First-principles data

Formula, Symmetry, Case, Functional, Result
CsRb(SH)(SeH), "P4, #75", -, r2SCAN+rVV10, ΔE_f -0.90 eV atom⁻¹
Ho4Si3B8, P21, no spin, r2SCAN, ΔE_f -0.60 eV atom⁻¹
RuSi₂(203̄), "C2/m, #12", -, r2SCAN, surface energy per unit area 1.80 J m⁻²
Ca₃Sc₄O₉, "C2/m, #12", -, r2SCAN, ΔE_f -3.60 eV atom⁻¹
Co2NbAl, I4/mmm, -, r2SCAN, minimum swap energy ΔE_swap over pairs of unlike atoms 0.92 eV
Gd₈IrTa₇O₃₂, "C2, #5", -, r2SCAN, incompressibility 157 GPa
RbCaAs, "P4/nmm, #129", -, HSE06+D3, net magnetic moment μ 0.00 Bohr magnetons per atom
Li₆AcSb₃, "R3̄m, #166", -, G0W0@r2SCAN (with r2SCAN's spin-orbit coupling added), "theoretical direct bandgap E_g,dir (G0W0 with SOC) 1.35 eV"
GaZr6N4, Cmcm, -, HSE06, theoretical VBM–CBM gap 0.00 eV
CaNi₄Zn₈, "I4/mmm, #139", -, r2SCAN, theoretical VBM–CBM gap 0.00 eV
BaGa₂Se₄, "Cccm, #66", -, r2SCAN, net magnetic moment μ 0.00 Bohr magnetons per atom
Zn5GeF12, C2/m, -, HSE06, ΔE_f -2.39 eV atom⁻¹
AgRh₂Se₄, "C2/m, #12", -, r2SCAN+rVV10, volume per atom 19.2 Å³ per atom
Dy2Hf2O7, Fd-3m, -, r2SCAN, volume per atom 12.9 Å³ per atom
HgTiO3, P21/c, O vacancy, "the study of a defect (r2SCAN, against HSE06's band edges)", "defect formation energy E_f (E_F at midgap, most favorable chemical potentials) 0.99 eV"
ThTi₂O₆, "P3̄1m, #162", neutral O vacancy, r2SCAN, M_tot(with vacancy) − M_tot(pristine) 0.00 μB
Ca₄Ni₃V(P₂O₇)₄, "P1, #1", "gap: own, wavelength: 589, thickness: 500", "r2SCAN+U with independent particles and r2SCAN+U's gap, at long wavelengths", n(0) (IPA) 1.74; long-wavelength birefringence in the independent-particle approximation 0.033
YInTe₂(0001), "R3̄m, #166", -, r2SCAN, valence band maximum below the vacuum level 3.92 eV
Hf₂WC₃(101̄2), "P6₃/mmc, #194", -, r2SCAN, surface energy per unit area 2.91 J m⁻²
tetragonal LaVO₄, -, -, r2SCAN+U, ΔE_f -3.21 eV atom⁻¹
Hg4SeS3, Pmn21, (100) surface, r2SCAN+rVV10, surface energy per unit area 0.28 J m⁻²
Zr₈Al₅N₄, "P6₃/m, #176", -, r2SCAN, ΔE_f -1.15 eV atom⁻¹
TaIrAs, Pnma, (100) surface, r2SCAN, surface energy per unit area 0.90 J m⁻²
LaSb₃S₆, "P2₁/m, #11", -, r2SCAN+D4, volume per atom 25.7 Å³ per atom